Computed values

We ran DFT (LDA) on Ti2WSi2 [No. 127] and found that its theoretical band gap is 0.00 eV.
When Zn3SeTe2 [P63mc] is calculated with DFT-r2SCAN, the V/N is 26.6 Å3/atom.
We ran DFT-PBEsol on a (110) film of InGaBi2 (about 13 Å thick (on the ordered crystal's own axes)) (remark: doubtful) and found that its DOS within ~0.2 eV of E_F is 0.410 states/eV per atom.
We ran DFT-r2SCAN on SnGeSiC7 [No. 8] and found that its formation energy from the elements is 0.71 eV per atom.
When the Zn_{Mn} (q = 0) defect in MnZnF4 [No. 30] (24-atom simulation cell) is calculated with DFT-PBEsol (remark: not the ground state), the theoretical largest eigenvalue gap in the neighborhood of the Fermi level is 0.876 eV and the theoretical highest occupied to lowest unoccupied eigenvalue gap is 0.876 eV.
We ran PET-MAD-S 1.6 (machine-learned potential) on Au2ZnAt4 [No. 121] and found that its formation energy from the elements is -0.24 eV per atom.
We ran DFT-PBEsol on the (100) surface plane of TaIr2Ga [No. 139] (slab thickness = 8.0 Å) and found that its WF is 4.95 eV.
When Gd5V2O12 [No. 5] is calculated with DFT-r2SCAN, the largest local magnetic moment (spin contribution) is 6.753 μB.
We ran BEEF-vdW on KNaRu2O6 [No. 15] (remark: not the ground state) and found that its largest local magnetic moment (spin contribution) is 0.608 μB.
We ran DD-r²SCANH+SOC on the S_{Se} defect (site 1 of 3) in Cd3HgSe4 [No. 31] (sublattice concentration 1/16) and found that its theoretical largest eigenvalue gap in the neighborhood of the Fermi level is 1.260 eV and its theoretical highest occupied to lowest unoccupied eigenvalue gap is 1.260 eV.
We ran r²SCAN+D3(BJ) on HfVBr6 [No. 162] and found that its unit cell dimension a is 6.618 Å and its lattice constant c is 6.362 Å.
We ran DFT-r2SCAN on the H_{i} (q = 0) defect in CaZrN2 [No. 166] (28-atom simulation cell) and found that its maximum atomic displacement in the host lattice is 0.116 Å.
When Fe3Ni4Ga [Fmmm] is calculated with HISS, the magnetization M is 1.40 μB per atom.
We ran BEEF-vdW on Ag2ZnAsSe2S2 [No. 5] (remark: doubtful: it includes the strain energy of another functional's geometry) and found that its formation energy from the elements is -0.19 eV per atom.
When the Sc_{Pt} defect (site 1 of 2) in D024 TiPt3 [No. 194] (sublattice concentration 1/24) is calculated with DFT-PBEsol, the DOS within ~0.4 eV of E_F is 0.588 states/eV per atom.
We ran PET-OMat-S (machine-learned potential) on MgPb2S2Se [No. 156] and found that its B_0 is 53 GPa.
When Ta2AsP [Cm] is calculated with PET-MAD-S 1.6 (machine-learned potential), the formation energy from the elements is -0.82 eV per atom.
We ran DFT-PBEsol on Sc2VC2 [No. 15] and found that its formation energy from the elements is -0.59 eV per atom.
When SrCaGa2 [Amm2] is calculated with DFT-PBEsol, the DOS within ~0.2 eV of E_F is 0.547 states/eV per atom and the mean magnitude of the group velocity on the Fermi surface is 4.740 10⁵ m/s.
When the P_{O} defect in Ca6Mg2O [No. 225] (sublattice concentration 1/4) is calculated with DFT-r2SCAN, the unit cell dimension a is 10.40 Å, the average nearest-neighbor distance at the 6-coordinate dopant site is 2.729 Å and the change in average atomic volume is 4.606 %.
When the (100) surface plane of TaIr [No. 51] (slab thickness = 20.6 Å) is calculated with r²SCAN+SOC, the theoretical band gap is 0.00 eV.
We ran rev-vdW-DF2 on the (010) surface plane of SrAgBiSe3 [No. 11] (slab thickness = 8.4 Å) and found that its theoretical direct gap E_g,dir is 1.313 eV.
We ran DFT-PBEsol on the Li_{Ag} defect in Pd6AgSb [No. 123] (sublattice concentration 1/4) and found that its DOS within ~0.4 eV of E_F is 0.781 states/eV per atom.
When a two-dimensional crystal of SnGeSb4Te8 [No. 6] (1L) is calculated with HSEsol (remark: doubtful), the electron affinity (EA) is 5.13 eV.
We ran SOGGA on the Mo_{Mn} defect in beta-Mn3Al9Si (sublattice concentration 1/6) (remark: doubtful) and found that its substitution energy E_sub is 0.60 eV.
We ran WC on the (010) surface of Ge5S2SeTe2 [Cm] (5.9 Å film) and found that its E_vac − E_VBM is 4.77 eV.
When TiNb2Ge2 [No. 127] is calculated with r²SCAN+rVV10, the DOS within ~0.4 eV of E_F is 0.381 states/eV per atom.
We ran r²SCAN-L on PtAgBi2 [No. 164] and found that its DOS within ~0.2 eV of E_F is 0.358 states/eV per atom and its mean magnitude of the group velocity on the Fermi surface is 7.527 10⁵ m/s.
When the Si_{Al} defect (next to 1 As and 3 P) in Al3B2P4As [No. 8] (sublattice concentration 1/21) is calculated with DFT-PBEsol (remark: doubtful: it relaxed to a cell whose proportions differ from the given one's by over 8%), the substitution energy E_sub is 1.03 eV.
When the Si_{Sn} defect in antiperovskite Sr3SnO [No. 221] (sublattice concentration 1/7) is calculated with DFT-r2SCAN, the substitution energy E_sub is 1.16 eV.
We ran DFT-HSE06 on the (11-20) surface plane of In2Ga2P3As [No. 156] (slab thickness = 4.0 Å) and found that its theoretical band gap is 2.63 eV.
When the (101) surface plane of W4Rh5Zn [No. 123] (slab thickness = 8.2 Å) is calculated with DFT-HSE06 (remark: doubtful: it includes the strain energy of another functional's geometry), the surface energy γ is 3.05 J m⁻².